DFT results

Compound, Symmetry, Case, Theory, Remark, Result, experiment
CuTe2I, -, two-dimensional structure, PET-MAD-S 1.6 (machine-learned potential), -, lowest Γ-point phonon frequency excluding acoustic modes (imaginary reported as negative) 40.95 cm-1, -
rock-salt scandium nitride, Fm-3m, "+2.4% equibiaxial strain in (001), other strain components zero", PET-MAD-S 1.6 (machine-learned potential), -, lowest Γ-point phonon frequency excluding acoustic modes (imaginary reported as negative) 295.0 cm-1, -
HfZrO4, P-4m2, +2.4% biaxial strain in the (001) plane, PBE, -, lowest Γ-point phonon frequency excluding acoustic modes (imaginary reported as negative) -62.86 cm-1, -
Pb3Na, Pm-3m, -, PBEsol, -, lowest Γ-point phonon frequency excluding acoustic modes (imaginary reported as negative) 51.77 cm-1, -
hcp Ru, P63/mmc, +2.25% biaxial strain in the (0001) plane, GFN1-xTB (tight binding), -, lowest Γ-point phonon frequency excluding acoustic modes (imaginary reported as negative) 152.3 cm-1, -
half-Heusler SnPdHf, -, -, PET-OMat-S (machine-learned potential), -, lowest Γ-point phonon frequency excluding acoustic modes (imaginary reported as negative) 142.9 cm-1, -
AuBr, P42/ncm, -2% uniaxial strain along [100], PBE+D3(BJ), -, lowest Γ-point phonon frequency excluding acoustic modes (imaginary reported as negative) 21.22 cm-1; average electronic part of the relative permittivity 6.407; direction-averaged n(0) 2.531, -
KTaO3, Pm-3m, +1.6% biaxial strain in the (111) plane, PBE, -, lowest Γ-point phonon frequency excluding acoustic modes (imaginary reported as negative) -147.4 cm-1, -
Zn2SeTe, R3m, -, PBEsol, -, lowest Γ-point phonon frequency excluding acoustic modes (imaginary reported as negative) 45.26 cm-1, -
anatase TiO2, I41/amd, at 9 GPa, PBEsol, -, lowest Γ-point phonon frequency excluding acoustic modes (imaginary reported as negative) 152.7 cm-1; average electronic part of the relative permittivity 6.711; direction-averaged n(0) 2.591; signed birefringence (nε − nω) -0.138, "TiO2 (anatase, I41/amd) at ambient pressure: electronic permittivity = 6.25 (single crystal, from square of refractive index), refractive index = 2.5 (rounded value), size of the birefringence = 0.073 (at 589 nm, uniaxial negative)"
fluorite-type cobalt disilicide, Fm-3m, -, CHGNet 0.3.0 (machine-learned potential), -, lowest Γ-point phonon frequency excluding acoustic modes (imaginary reported as negative) 56.72 cm-1, -
VGeSn, Fdd2, -, SevenNet-l3i5 (machine-learned potential), -, lowest Γ-point phonon frequency excluding acoustic modes (imaginary reported as negative) 15.45 cm-1, -
InGaAsSb, P2221, -, MACE-MPA-0 (machine-learned potential), -, lowest Γ-point phonon frequency excluding acoustic modes (imaginary reported as negative) 43.89 cm-1, -
SnMgNa2, P6_3/mmc, "+3% equibiaxial strain in (0001), other strain components zero", PBEsol, -, lowest Γ-point phonon frequency excluding acoustic modes (imaginary reported as negative) 45.93 cm-1, -
Pb2SSe, R-3m, -0.75% equibiaxial strain in (0001), PBE, -, lowest Γ-point phonon frequency excluding acoustic modes (imaginary reported as negative) 33.70 cm-1, -
boron nitride, Fmm2, -, LDA, -, lowest Γ-point phonon frequency excluding acoustic modes (imaginary reported as negative) 729.3 cm-1, -
TiNbO4, Pmn2_1, -, PET-MAD-S 1.6 (machine-learned potential), -, lowest Γ-point phonon frequency excluding acoustic modes (imaginary reported as negative) 104.4 cm-1, -
MoWN2, P3m1, -, PBE, -, lowest Γ-point phonon frequency excluding acoustic modes (imaginary reported as negative) 94.65 cm-1, -
Na4I3Cl, Pm-3m, -, PET-MAD-S 1.6+D3(BJ) (machine-learned potential), -, lowest Γ-point phonon frequency excluding acoustic modes (imaginary reported as negative) -62.87 cm-1, -
SnAl2SrO6, I-42m, -, rigid-ion Morse (force field), -, lowest Γ-point phonon frequency excluding acoustic modes (imaginary reported as negative) -167.4 cm-1, -
antifluorite sodium telluride, -, under uniaxial strain of +1.6% in the [111] direction, PBE, -, lowest Γ-point phonon frequency excluding acoustic modes (imaginary reported as negative) 122.9 cm-1; average electronic part of the relative permittivity 4.330, -
TaCu, C2/m, -, PET-OMat-S (machine-learned potential), -, lowest Γ-point phonon frequency excluding acoustic modes (imaginary reported as negative) 58.34 cm-1, -
Al2NP, R3m, -1.5% equibiaxial strain in (0001), CHGNet 0.3.0 (machine-learned potential), doubtful: it relaxed to a cell whose proportions differ from the given one's by over 8%, lowest Γ-point phonon frequency excluding acoustic modes (imaginary reported as negative) 113.6 cm-1, -
tantalum arsenide, I4_1md, -0.8% equibiaxial strain in (001), PBEsol, -, lowest Γ-point phonon frequency excluding acoustic modes (imaginary reported as negative) 126.2 cm-1, -